Calculated properties

Formula  Space group  Case  Functional  Result
KScBi2O6  R3, No. 146  -  r2SCAN meta-GGA  lowest optical phonon frequency at Γ (imaginary shown as negative) 110.0 cm^-1
C2H6Hg  P21/c, No. 14  P = 2 GPa  DD-r2SCANH  theoretical min. direct gap 6.635 eV
Mn4Bi3  C2/m, No. 12  -  GGA-PBEsol  lowest optical phonon frequency at Γ (imaginary shown as negative) 47.59 cm^-1
Ta6Te  C2/c  -  SevenNet-l3i5 (machine-learned potential)  mean atomic volume 20.1 Å3/atom